Computed values

formula & case & functional & remark & result \\
\hline
a-Si$_{2}$N$_{2}$O & Ag substitutional on Si & HSE06 & this method missed its lab check in oxides; a learned potential made the glass; only 3 of 6 sites gave a value & σ of the vertical level E − E$_{V}$ over sites, q = -1 → -2 1.06 eV; σ of the vertical level E − E$_{V}$ over sites, q = -2 → -1 0.39 eV \\
a-AlN & Ru substitutional on Al & HSE06 & this method missed its lab check in oxides; a learned potential made the glass & σ of the vertical level E − E$_{V}$ over sites, q = +3 → +2 0.63 eV; σ of the vertical level E − E$_{V}$ over sites, q = +2 → +1 0.24 eV; σ of the vertical level E − E$_{V}$ over sites, q = +1 → 0 0.27 eV; σ of the vertical level E − E$_{V}$ over sites, q = 0 → +1 0.28 eV; σ of the vertical level E − E$_{V}$ over sites, q = 0 → -1 0.36 eV; σ of the vertical level E − E$_{V}$ over sites, q = -1 → 0 0.45 eV \\